Calculated properties

At the HSE06 level, Cl on O's site next to Li on Ga's site in β-Ga2O3 (C2/m) (charge 0, spin 1/2, on the Ga site with 4 O at a mean 1.84 Å and the O site with 3 Ga at a mean 1.91 Å, about C1 symmetry, nucleus: Li with 3 O at 1.78 to 1.88 Å and 1 Cl at 2.27 Å, part of the defect, 1.88 Å from the atom with the most spin) (remark: the sign means little, as η is near 1) shows a CQ(⁷Li) of -0.31 MHz and an EFG asymmetry parameter η of 0.91.